First-principles data

Task: estimate the r²SCAN result for tetragonal Ag2Si2Sm (space group I4/mmm).
Answer: ρ 7.47 g/cm3, energy above the convex hull of competing phases -24 meV atom⁻¹ and electronic density of states at the Fermi level N(E$_F$) 0.20 per eV per atom